Calculated properties

compound, space group, theory, result
HfTiPd4Al2, P-6m2, PBEsol, second-order elastic constant C33 276.1 GPa; second-order elastic constant C44 31.71 GPa; VRH Poisson's ratio 0.364; longitudinal wave velocity of the polycrystalline aggregate 5.047 km s⁻¹; polycrystalline transverse sound velocity 2.331 km s⁻¹; θ_D from elastic constants 310.0 K
TlYSSe, "P-6m2, hexagonal", LC-ωPBE, second-order elastic constant C33 87.27 GPa; second-order elastic constant C44 24.08 GPa; VRH Poisson's ratio 0.265; longitudinal wave velocity of the polycrystalline aggregate 3.690 km s⁻¹; polycrystalline transverse sound velocity 2.087 km s⁻¹; θ_D from elastic constants 229.3 K
GaYSr, "I4/mmm, tetragonal", PBEsol, second-order elastic constant C33 67.92 GPa; second-order elastic constant C44 16.07 GPa; VRH Poisson's ratio 0.248; longitudinal wave velocity of the polycrystalline aggregate 3.767 km s⁻¹; polycrystalline transverse sound velocity 2.180 km s⁻¹; θ_D from elastic constants 230.0 K
La2PtNiB2N2, P-4m2, HSE06, second-order elastic constant C33 326.9 GPa; second-order elastic constant C44 77.50 GPa; VRH Poisson's ratio 0.282; longitudinal wave velocity of the polycrystalline aggregate 5.677 km s⁻¹; polycrystalline transverse sound velocity 3.130 km s⁻¹; θ_D from elastic constants 435.0 K
Ga2MnCr3, "P4mm, tetragonal", HSE03, second-order elastic constant C33 296.6 GPa; second-order elastic constant C44 131.1 GPa; VRH Poisson's ratio 0.253; longitudinal wave velocity of the polycrystalline aggregate 6.871 km s⁻¹; polycrystalline transverse sound velocity 3.951 km s⁻¹; θ_D from elastic constants 571.0 K
NaZn2GaO4, I-42m, PBEsol, second-order elastic constant C33 109.6 GPa; second-order elastic constant C44 62.60 GPa; frequency of the highest optical mode at Γ in the computed cell 629.7 cm-1; VRH Poisson's ratio 0.362; longitudinal wave velocity of the polycrystalline aggregate 5.749 km s⁻¹; polycrystalline transverse sound velocity 2.673 km s⁻¹
CuMoHf, "P4/nmm, tetragonal", HSE06, second-order elastic constant C33 277.6 GPa; second-order elastic constant C44 74.19 GPa; VRH Poisson's ratio 0.290; longitudinal wave velocity of the polycrystalline aggregate 4.931 km s⁻¹; polycrystalline transverse sound velocity 2.681 km s⁻¹; θ_D from elastic constants 351.7 K
PdMoNb, "P4/nmm, tetragonal", PBEsol, second-order elastic constant C33 322.6 GPa; second-order elastic constant C44 74.45 GPa; VRH Poisson's ratio 0.352; longitudinal wave velocity of the polycrystalline aggregate 5.660 km s⁻¹; polycrystalline transverse sound velocity 2.707 km s⁻¹; θ_D from elastic constants 360.9 K
Ga5RhSc, "P4/mmm, tetragonal", PBEsol, second-order elastic constant C33 177.9 GPa; second-order elastic constant C44 49.03 GPa; VRH Poisson's ratio 0.306; longitudinal wave velocity of the polycrystalline aggregate 4.818 km s⁻¹; polycrystalline transverse sound velocity 2.546 km s⁻¹; θ_D from elastic constants 332.6 K
Ga4Sr3BaSi4, "P-6m2, hexagonal", PBEsol, second-order elastic constant C33 82.15 GPa; second-order elastic constant C44 41.00 GPa; frequency of the highest optical mode at Γ in the computed cell 365.2 cm-1; alloy formation enthalpy from the P-6m2 parent compounds SrGaSi and BaGaSi 5.236 meV per atom; VRH Poisson's ratio 0.198; longitudinal wave velocity of the polycrystalline aggregate 5.000 km s⁻¹
Zn4HfY, "P4/mmm, tetragonal", PBEsol, second-order elastic constant C33 132.5 GPa; second-order elastic constant C44 71.63 GPa; isotropically averaged Drude plasma energy 5.121 eV; intraband plasma frequency ω_p (E ∥ ab) 5.514 eV; unscreened plasma frequency along c 4.229 eV; mean ρ_0 × λ over crystal directions 10.93 10⁻¹⁶ Ω m²
Gd2B, "R-3m, rhombohedral", PBEsol, second-order elastic constant C33 41.96 GPa; second-order elastic constant C44 14.86 GPa; largest single-site spin moment (m_max) 7.089 Bohr magnetons